Calculated properties

PET-OMat-S (machine-learned potential) run on Au6Sn5 (space group C2/c), +1.5% biaxial strain in the (001) plane finished: mean atomic volume = 23.5 Å³ per atom